Calculated properties

formula; system; functional; remark; result
Zr(CH3)Br3* → ZrBr3* + CH3* on D0₂₃ ZrAl3(110) (Al-terminated); -; harmonic transition-state theory on optB88-vdW//rev-vdW-DF2; "the same calculation in rev-vdW-DF2 missed its lab check on barriers; the saddle has no imaginary mode on a rigid slab"; "log10 of the forward rate constant in s⁻¹ at 200 °C 7.2; log10 of the forward rate constant in s⁻¹ at 300 °C 8.4; log10 of the forward rate constant in s⁻¹ at 400 °C 9.2; base-10 logarithm of the per-site reverse rate constant in s⁻¹ at 300 °C and unit coverages 10.5"
surface step SiH4* + I* → SiH3* + HI* on the Mo/Si-terminated (110) surface of tetragonal MoSi2; -; harmonic transition-state theory on optB88-vdW//rev-vdW-DF2; the same calculation in rev-vdW-DF2 missed its lab check on barriers; "base-10 logarithm of the per-site forward rate constant in s⁻¹ at 200 °C and unit coverages -4.1; base-10 logarithm of the per-site forward rate constant in s⁻¹ at 300 °C and unit coverages -1.2; base-10 logarithm of the per-site forward rate constant in s⁻¹ at 400 °C and unit coverages 0.9; base-10 logarithm of the per-site reverse rate constant in s⁻¹ at 300 °C and unit coverages 9.1"
surface reaction AlH(CH3)2_ad → Al(CH3)2_ad + H_ad on Al-terminated RuAl(100) in the presence of 5.6 coadsorbed Cl per nm²; 1.07 nm² surface supercell; harmonic transition-state theory on optB88-vdW//rev-vdW-DF2; "the same calculation in rev-vdW-DF2 missed its lab check on clean surfaces' barriers; the barrier may be too high, as the path starts above the reactants' lowest state; the search may have missed a lower arrangement of the layer"; "log10 of the forward rate constant in s⁻¹ at 200 °C 5.0; log10 of the forward rate constant in s⁻¹ at 300 °C 6.5; log10 of the forward rate constant in s⁻¹ at 400 °C 7.6; base-10 logarithm of the per-site reverse rate constant in s⁻¹ at 300 °C and unit coverages 5.6; common logarithm of the reaction probability per surface collision from the gas phase at 300 °C, layer blocking not included 0.0"
reaction Cu(hfac)2* → Cu(CF3C(O)CC(CF3)O)(hfac)* + H* on Al-terminated θ-CuAl2(001) precovered with 10.9 H per nm²; 1.83 nm² cell, hfac: hexafluoroacetylacetonate; harmonic transition-state theory on r²SCAN+rVV10//rev-vdW-DF2; "the same calculation in rev-vdW-DF2 missed its lab check on clean surfaces' barriers; the surface itself rearranges; the layer rearranges into a higher form than its reference, and a lower one may exist; it may split as it lands; the barrier may be too high, as the path starts above the reactants' lowest state; a lower path, on which other bonds change too, may exist; may be too fast, as any rise to the separated fragments isn't counted; further bonds break past the saddle"; "log10 of the forward rate constant in s⁻¹ at 200 °C -27.0; log10 of the forward rate constant in s⁻¹ at 300 °C -19.8; log10 of the forward rate constant in s⁻¹ at 400 °C -14.7"
reaction SiH4* + Cl* → SiH3* + HCl* on Si-terminated PtSi(011) (axes b < a < c) precovered with 6.3 Cl per nm²; 1.58 nm² surface supercell; harmonic transition-state theory on rev-vdW-DF2; "this method missed its lab check on clean surfaces' barriers; the layer rearranges into a higher form than its reference, and a lower one may exist; only an estimate, as no saddle converged"; "base-10 logarithm of the per-site forward rate constant in s⁻¹ at 200 °C and unit coverages 3.9; base-10 logarithm of the per-site forward rate constant in s⁻¹ at 300 °C and unit coverages 5.1; base-10 logarithm of the per-site forward rate constant in s⁻¹ at 400 °C and unit coverages 5.9"
decomposition of surface-bound Ni(CH3CH(CH3)NCHCHNC(CH3)CH3) to adsorbed Ni and adsorbed CH3CH(CH3)NCHCHNC(CH3)CH3 on nickel (111); -; harmonic transition-state theory on rev-vdW-DF2; "this method missed its lab check on barriers; DFT didn't follow the whole path"; "log10 of the forward rate constant in s⁻¹ at 200 °C 3.7; log10 of the forward rate constant in s⁻¹ at 300 °C 5.1; log10 of the forward rate constant in s⁻¹ at 400 °C 6.0; base-10 logarithm of the per-site reverse rate constant in s⁻¹ at 300 °C and unit coverages 7.2"
the reaction CH3CH(CH3)OH* → CH3C(CH3)OH* + H* on Mo(110) precovered with 5.3 I per nm²; 1.12 nm² cell; harmonic transition-state theory on optB88-vdW//rev-vdW-DF2; "the same calculation in rev-vdW-DF2 missed its lab check on clean surfaces' barriers; the layer rearranges into a higher form than its reference, and a lower one may exist; may be too fast, as any rise to the separated fragments isn't counted"; "log10 of the forward rate constant in s⁻¹ at 200 °C -5.1; log10 of the forward rate constant in s⁻¹ at 300 °C -2.1; log10 of the forward rate constant in s⁻¹ at 400 °C 0.1; common logarithm of the reaction probability per surface collision from the gas phase at 300 °C, layer blocking not included -12.5"
the reaction Al(CH3)2Cl* → Al(CH3)Cl* + CH3* on Al-terminated NiAl(100); -; harmonic transition-state theory on r²SCAN+rVV10//rev-vdW-DF2; "the same calculation in rev-vdW-DF2 missed its lab check on barriers; it probably has a faster way to split"; "log10 of the forward rate constant in s⁻¹ at 200 °C 12.2; log10 of the forward rate constant in s⁻¹ at 300 °C 12.2; log10 of the forward rate constant in s⁻¹ at 400 °C 12.2; base-10 logarithm of the per-site reverse rate constant in s⁻¹ at 300 °C and unit coverages 7.9; log10 γ at 300 °C, γ = reaction probability per gas-surface collision 0.0"
reaction Co(tmeda)Cl2* → Co(CH3N(CH3)CH2CHN(CH3)CH3)Cl2* + H* on Si-terminated CoSi2(111) precovered with 5.4 CH3 per nm²; 1.49 nm² cell, tmeda: tetramethylethylenediamine; harmonic transition-state theory on optB88-vdW//rev-vdW-DF2; "the same calculation in rev-vdW-DF2 missed its lab check on clean surfaces' barriers; the surface itself rearranges; only an estimate, as no saddle converged; may be too fast, as any rise to the separated fragments isn't counted"; "log10 of the forward rate constant in s⁻¹ at 200 °C 1.4; log10 of the forward rate constant in s⁻¹ at 300 °C 3.3; log10 of the forward rate constant in s⁻¹ at 400 °C 4.6"
surface reaction SiH3OC(CH3)(CHC(CH3)(O))_ads → acac_ads + SiH3_ads on Ru(10-11); acac: acetylacetonate; harmonic transition-state theory on rev-vdW-DF2; "this method missed its lab check on barriers; a lower, chelated state may have been missed; the path may rise further; it probably has a faster way to split; only an estimate, as no saddle converged"; "log10 of the forward rate constant in s⁻¹ at 200 °C 12.0; log10 of the forward rate constant in s⁻¹ at 300 °C 12.1; log10 of the forward rate constant in s⁻¹ at 400 °C 12.2"
the reaction CH* → C* + H* on Sc/Si-terminated ScSi(010) (axes c < a < b); -; harmonic transition-state theory on rev-vdW-DF2; this method missed its lab check on barriers; "log10 of the forward rate constant in s⁻¹ at 200 °C 0.9; log10 of the forward rate constant in s⁻¹ at 300 °C 3.0; log10 of the forward rate constant in s⁻¹ at 400 °C 4.5; base-10 logarithm of the per-site reverse rate constant in s⁻¹ at 300 °C and unit coverages 7.1"
elementary step NH2* + O* → NH* + OH* on HfSi(210) with Si termination (b < c < a setting); -; harmonic transition-state theory on rev-vdW-DF2; this method missed its lab check on barriers; "base-10 logarithm of the per-site forward rate constant in s⁻¹ at 200 °C and unit coverages 0.4; base-10 logarithm of the per-site forward rate constant in s⁻¹ at 300 °C and unit coverages 2.5; base-10 logarithm of the per-site forward rate constant in s⁻¹ at 400 °C and unit coverages 4.1; base-10 logarithm of the per-site reverse rate constant in s⁻¹ at 300 °C and unit coverages 3.0"